formula  space group  functional  remark  result
Fe4 Lu1 P12  Im3̄  DFT-r2SCAN  -  calculated band gap 0.00 eV
ZnSiN2  P3m1  DFT-PBE  doubtful  static permittivity 11.1